Computed values

Formula	Space group	Case	Method	Remark	Result
Ti₈Si₅Ge₃	Pm, #6	uniaxially strained by +1% along [010]	PBEsol	-	density of states within about 0.4 eV of the Fermi energy 0.698 states/eV per atom; ΔE vs. the undeformed cell 0.669 meV atom⁻¹; σ (uniaxial, tension positive) 1.428 GPa
Ru2P	Pnma	-	PBE	-	density of states within about 0.4 eV of the Fermi energy 0.897 states/eV per atom
Ti3O	P312	+1% biaxial strain in the (0001) plane	GFN1-xTB (tight binding)	-	density of states within about 0.4 eV of the Fermi energy 2.667 states/eV per atom
PtWO4	P2/c	-	PBE	-	density of states within about 0.4 eV of the Fermi energy 0.396 states/eV per atom
NbCo₂	P6₃/mmc, #194	-	PBE	-	density of states within about 0.4 eV of the Fermi energy 1.526 states/eV per atom; spin polarization near E_F -9.26 %; max. atomic spin moment m_s 0.960 Bohr magnetons
RuCo4Si10	Immm	-	r2SCAN	-	density of states within about 0.4 eV of the Fermi energy 0.388 states/eV per atom
FeNi2O4	Fd-3m	-2.25% biaxial strain in the (001) plane, other dimensions held	PBEsol	doubtful	density of states within about 0.4 eV of the Fermi energy 0.705 states/eV per atom; ΔE vs. the undeformed cell 15.62 meV atom⁻¹; mean biaxial stress (tension positive) -12.38 GPa
WMo₂ReS₈	Pmm2, #25	+3% axial strain along [100] at fixed cross-section	PBE+D3(BJ)	-	density of states within about 0.4 eV of the Fermi energy 0.262 states/eV per atom